The recoil ejection of Cl from the surface of initially clean NiAl(110) surface with Cl added to a coverage of 4.3 × 10¹⁴ cm⁻² (kick along the outward normal to the Cl atom, which has 1 Cl-Ni and 1 Cl-Al bonds to the surface and is outermost, 0.92 nm² cell at 0 K) was studied in DFT-r2SCAN, where its length of its Cl-Ni bond to the surface (before the kick) equals 2.40 Å, its length of its Cl-Al bond to the surface (before the kick) equals 2.28 Å, its Bader charge of the kicked Cl (before the kick) equals -0.73 e, its mean Bader charge of the Al bonded to it (before the kick) equals 1.80 e and its mean Bader charge of the Ni bonded to it (before the kick) equals -1.36 e.